Calculated properties

Formula; Space group; System; Method; Remark; Result
PdPtTe2; R3m; (11-20) face, 4.0 Å slab; PW91; -; calculated band gap 0.24 eV
TcNi; P4/mmm; -; DFT (r2SCAN); doubtful: the cell and its end members may not have kept one structure; energy of mixing from Tc and Ni in the Fm-3m structure 17.46 meV/atom
lithium hexafluoromanganate(IV); P42/mnm; neutral missing Li atom (v_Li), supercell size: 36 atoms; TPSS; -; "net spin moment of the cell 11 μB; largest spin moment on one atom 2.593 μB"
PbSn4Se5; I4/mmm; (110) surface, 12.0 Å film; r²SCAN+rVV10; -; electron affinity 3.52 eV
Sc2Se2Te; R3m; sheet, 1 layer; DFT (LDA); doubtful: it includes the strain energy of another functional's geometry; formation energy -1.54 eV/atom
Ag2NiSn; P4/nmm; -; DFT (PBEsol); -; volume 16.1 Å³/atom
Pd2InSb; Pmn21; -; PET-OMat-S (machine-learned potential); -; "shear modulus (Hill average) 24.11 GPa; Young's modulus (Hill average) 66.45 GPa; Poisson's ratio (Hill average) 0.378; longitudinal speed of sound in a polycrystal 3.632 km/s; transverse speed of sound in a polycrystal 1.608 km/s; elastic Debye temperature 199.0 K"
Ga3Al2PAs4; Cm; -; DFT (PBE); -; calculated band gap 1.00 eV
CsBiF6; R-3; (11-20) surface, 12.4 Å film; SevenNet-0 (machine-learned potential); -; surface energy 0.05 J/m2
Co3Pd; Pm-3m; -; DFT (PBEsol); -; magnetic moment 1.36 μB/atom
GeSi11; P3m1; Al substituting for Si (Al_Si) (site 3 of 11), 1 in every 44 substituted; DFT (LDA); doubtful: the moment doesn't fit the electron count, so bands are partly filled on this k-mesh; "net spin moment of the cell 0.541 μB; largest spin moment on one atom 0.068 μB"
LaAu2; P6/mmm; (10-11) surface, 5.4 Å film; LDA (VWN); doubtful: it includes the strain energy of another functional's geometry; surface energy 0.94 J/m2